{"formula": "a 5-atom Mn cluster on Si(111), with one CH3 on each top Si atom", "case": "lowest form found, unreacted with the surface", "xc": "GGA-PBEsol", "remark": "the same calculation in r2SCAN+rVV10 missed its lab check; may include a change of the surface itself; includes a change of depth between the clusters; rests on an intact structure that is metastable against reacting with the surface; a cluster changed between flat and heaped in this method; the flat form may be barely stable, or a saddle; its magnetic state differs between methods", "fragmentation energy, N → 3 + 2 atoms, both fragments adsorbed [eV]": 1.05}